DFT (r2SCAN) run on O-vacancy defect near the interface of an amorphous HfO₂ film on amorphous InGaZn₄O₇, site with 2 Ga and 1 Zn neighbors in amorphous InGaZn₄O₇, 6.7 Å away from interface 1 (remark: one site in one model; shallow levels aren't counted; a lower structure may be missing) finished: q for E_VBM ≤ EF ≤ E_CBM in a-InGaZn₄O₇ = 2 e